DFT results

Task: estimate the PBEsol result for random substitution of tantalum by germanium in cubic tantalum metal (Im-3m, No. 229) (N_defects/N_sites = 3.0/100).
Answer: typical spacing from one germanium atom to the closest other germanium atom 4.76 angstrom, typical nearest-neighbor distance from Ge to Ta 2.80 angstrom and typical spacing from one tantalum atom to the closest other tantalum atom 2.81 angstrom